formula & case & method & remark & result \\
\hline
interstitial C atom close to the interface between Al2O3 and 4H-SiC(0001) & interface 2, 4H-SiC(000-1) (C face) against a-Al2O3, site 0.6 Å into the Al2O3, nearest neighbours 1 C + 1 O for charge +2 and 1 Al + 1 C + 1 O for charge -4 & HSE06 hybrid DFT & one site in one model; a metastable level; the glass itself may hold the carrier; includes a wider rearrangement of the stack; not converged with the cell's size; this method missed its lab check; includes rebonding & vertical level above valence band of 4H-SiC (charge -2 to -3) 3.99 eV; relaxation energy after the vertical transition (charge -2 to -3) 1.86 eV; mass-weighted displacement ΔQ between the charge states (-2/-3) 15.0 amu^½ Å \\
interstitial C close to the interfaces between SiO2 and both polar basal faces of 4H-SiC (model 3) & 0.9 Å into the amorphous SiO2 from interface 1, the Si face, (0001), of 4H-SiC against SiO2, bonded to 1 C + 1 H at charge +2, bonded to 1 C + 1 H + 1 Si at charge -2 & HSE06 hybrid DFT & one site in one model; the defect moves or rebonds away from this site; this method missed its lab check; includes rebonding & vertical level above valence band of 4H-SiC (charge +1 to 0) 2.39 eV; relaxation energy after the vertical transition (charge +1 to 0) 1.40 eV; mass-weighted displacement ΔQ between the charge states (+1/0) 3.4 amu^½ Å \\